Calculated properties

We ran r2SCAN meta-GGA on aluminum-doped HfO2 in the polar Pca2_1 phase, Al on 12.5% of cation sites with compensating V_O on 3.12% of O sites (σ = 0, Hf28Al4O62 SQS (one configuration), monodomain, direction 1 = longest axis, direction 3 = +P defined from the fluorite structure) (remark: not checked against measurements; a more distorted form of the stress-free polar phase is lower) and found that its stiffness matrix element C44 is 84 GPa, its stiffness matrix element C55 is 32 GPa and its stiffness matrix element C66 is 89 GPa.